Simulation summary

Q: What does HSE06 give for ordered SiTe0.5S1.5 (#5)?
A: The calculated E_gap is 3.09 eV.

Task: estimate the HSE06 result for Ba2LaRuO6 (P-1) (+0.5% biaxial strain in the (100) plane) (remark: not the ground state).
Answer: frequency of the lowest Γ-point optical mode (negative values denote imaginary frequencies) 50.44 1/cm

Q: What does GAM give for Sr2RhGa (R3m)?
A: The average DOS within approximately ±0.2 eV of the Fermi level is 0.715 states/eV per atom.

Task: estimate the GGA-PBEsol result for Al7Sn3 (C2/m).
Answer: average nearest-neighbor distance at the 12-coordinate Al site 3.025 angstrom